DFT results

wolfram (Pm-3n), interstitial Cl (Cl_i) diffusion, highest-energy TS for 3D migration, Cl neighbors: 5 W; r2SCAN; shortest Cl-W distance 2.15 Å; distance of Cl from the nearest ideal W site 1.49 Å; length of Cl's hop 1.27 Å